compound	space group	system	theory	remark	surface energy [J/m2]
rhombohedral Mg₃VRh₄	R-3m, #166	(10-10)-oriented surface, 6.2 Å film	PET-OMat-S (machine-learned potential)	-	1.79
cubic CrRh₃	Pm-3m, #221	(311)-oriented surface, 5.6 Å film	DFT (PBEsol)	-	3.00
monoclinic AuAgSn₂	P2₁/m, #11	(001)-oriented surface, 21.1 Å film	hybrid DFT (HSE06)	doubtful: it includes the strain energy of another functional's geometry	0.43
SrLaTeSe	R3m	(11-20) surface, 6.6 Å film	DFT (PBEsol)	-	0.80
SrPdP	P-6m2	(11-20) surface, 8.2 Å film	r2SCAN+D3(BJ)-ATM+SOC	-	1.28
tetragonal Sc₅ZrAu₄	P4/mmm, #123	(110)-oriented surface, 9.4 Å film	PET-OMat-S (machine-learned potential)	-	1.07
tetragonal Co₅Ga₄Al	P4/mmm, #123	(110)-oriented surface, 4.0 Å film	DFT (r2SCAN)	doubtful: it includes the strain energy of another functional's geometry	1.66
trigonal Zr₂Ni₄ZnAl	P-3m1, #164	(10-10)-oriented surface, 10.5 Å film	SevenNet-0 (machine-learned potential)	-	2.08
orthorhombic PdAu₃In	Cmcm, #63	(010)-oriented surface, 10.7 Å film	MACE-MPA-0 (machine-learned potential)	doubtful	0.80
Mg3RhAl3Si2	P-62m	(10-10) surface, 5.8 Å film	hybrid DFT (HSE06)	doubtful: it includes the strain energy of another functional's geometry	1.12
orthorhombic TaPt	Pmma, #51	(001)-oriented surface, 5.0 Å film	EAM (force field)	doubtful: this method may have relaxed the cell to another structure than the given one	1.74
tetragonal Cr₄Ga	I4/m, #87	(100)-oriented surface, 9.5 Å film	SevenNet-l3i5 (machine-learned potential)	-	3.17
orthorhombic MgRh₃In₂	Cmmm, #65	(010)-oriented surface, 20.1 Å film	PET-OMAD-S (machine-learned potential)	-	1.53
monoclinic Pt₅Ni₇	C2/m, #12	(001)-oriented surface, 16.4 Å film	hybrid DFT (HSE06)	doubtful: it includes the strain energy of another functional's geometry	2.03
perovskite LuGaO₃	-	(001)-oriented surface, 10.3 Å film	TM	doubtful: it includes the strain energy of another functional's geometry	1.72
orthorhombic K₃Na₂I₅	Immm, #71	(100)-oriented surface, 9.5 Å film	r2SCAN+SOC	doubtful: it includes the strain energy of another functional's geometry	0.21
monoclinic Bi₂O₂Se	C2/c, #15	(100)-oriented surface, 16.5 Å film	r2SCAN+D4	-	0.33
tetragonal Y₅PtTe₄	I4/mmm, #139	(110)-oriented surface, 11.9 Å film	hybrid DFT (HSE06)	doubtful: it includes the strain energy of another functional's geometry	0.47
tetragonal MgCu₄P₂	P4₂/mnm, #136	(001)-oriented surface, 7.4 Å film	DFT (r2SCAN)	-	0.95
δ-Pd₂Al₃	-	(10-10)-oriented surface, 7.3 Å film	r2SCAN+rVV10	-	2.12
TiNb2	I4/mmm	(100) surface, 11.4 Å film	DFT (PBEsol)	-	2.20
triclinic K₂MnHgCl₆	P-1, #2	(110)-oriented surface, 10.8 Å film	PET-OMat-S (machine-learned potential)	not the ground state	0.03
monoclinic RbBS₃	P2₁/c, #14	(001)-oriented surface, 11.2 Å film	DFT (r2SCAN)	-	0.35
Y2Mo2Ge2C	C2/m	(100) surface, 13.7 Å film	MS-B86bl	doubtful: it includes the strain energy of another functional's geometry	2.31
wolframite-type GaTaO₄	P2/c, #13	(010)-oriented surface, 5.6 Å film	SOGGA	doubtful: it includes the strain energy of another functional's geometry	0.74
monoclinic NbMo₅	C2/m, #12	(010)-oriented surface, 4.5 Å film	HSE03	doubtful: it includes the strain energy of another functional's geometry	3.01
Sc2Ge	P4/nmm	(001) surface, 22.3 Å film	r2SCAN+rVV10	-	1.15
orthorhombic In₂PAs	Pmn2₁, #31	(100)-oriented surface, 10.6 Å film	hybrid DFT (HSE06)	doubtful: the k-mesh, or the interpolation on it, may be too coarse	0.62
Ag2CdSiSeTe3	Cm	(010) surface, 17.5 Å film	PET-OMat-S+D3(BJ) (machine-learned potential)	-	0.50
Ag2CuSnSe4	I-42m	(100) surface, 14.2 Å film	r2SCAN+D3(BJ)	-	0.69
monoclinic Au₃GaSn	P2₁/m, #11	(010)-oriented surface, 8.4 Å film	DFT (PBEsol)	-	0.82
monoclinic SrBiO₂Cl	P2₁/m, #11	(010)-oriented surface, 4.2 Å film	DFT (PBEsol)	-	0.45